Hf diffusion in bulk hcp Ru | RPBE (remark: the same calculation in r2SCAN missed its lab check) | activation energy including any defect formation 4.51 eV
Co diffusion along the Σ5(310)[001] STGB in fcc Ir | r2SCAN meta-GGA (remark: this method missed its lab check) | activation energy including any defect formation (along [001]) 2.06 eV | activation energy including any defect formation (along [1-30]) 2.36 eV | activation energy in the easiest direction minus the bulk's -2.01 eV | activation energy in the easiest direction minus the bulk's, plus the segregation energy -2.12 eV
Zr diffusion along the coincidence interface of Mo(001) with TiN(001), 8:9 lattice match, 45° rotation, strains of -0.7% and -0.7% in TiN | r2SCAN meta-GGA (remark: this method missed its lab check; an idealized interface) | activation energy including any defect formation (along [010]) 3.34 eV | activation energy including any defect formation (along [-100]) 3.34 eV | activation energy in the easiest direction minus the bulk's -1.00 eV | activation energy in the easiest direction minus the bulk's, plus the segregation energy -2.53 eV
sulfur diffusing through bulk rhodium | RPBE (remark: the same calculation in r2SCAN missed its lab check) | activation energy including any defect formation 2.08 eV
Cl diffusion along the Σ11 (113)[1-10] symmetric tilt grain boundary in fcc Ag | r2SCAN meta-GGA (remark: this method missed its lab check) | activation energy including any defect formation (along [1-10]) 0.91 eV | activation energy including any defect formation (along [33-2]) 1.19 eV | activation energy in the easiest direction minus the bulk's -0.24 eV | activation energy in the easiest direction minus the bulk's, plus the segregation energy -0.44 eV
C diffusion along the bcc W Σ5[001](310) STGB | r2SCAN meta-GGA (remark: this method missed its lab check) | activation energy including any defect formation (along [001]) 2.00 eV | activation energy including any defect formation (along [1-30]) 2.06 eV | activation energy in the easiest direction minus the bulk's 0.39 eV | activation energy in the easiest direction minus the bulk's, plus the segregation energy -2.49 eV
Si self-diffusion along the Σ11 (113)[1-10] symmetric tilt grain boundary in diamond-cubic Si, net charge 0 e | DFT (PBEsol) (remark: not checked against measurements) | activation energy including any defect formation (along [1-10]) 2.28 eV | activation energy including any defect formation (along [33-2]) 2.44 eV
diffusion of Ga along the Ru(0001)–TiN(111) coincidence boundary, TiN being Ti-terminated, 16:13 lattice match, 13.9° rotation, strains of 0.3% and 0.3% in TiN | DFT (PBEsol) (remark: the same calculation in r2SCAN missed its lab check; an idealized interface) | activation energy including any defect formation (along [2-1-10]) 3.83 eV | activation energy including any defect formation (along [01-10]) 3.83 eV | activation energy in the easiest direction minus the bulk's -1.11 eV | activation energy in the easiest direction minus the bulk's, plus the segregation energy -1.68 eV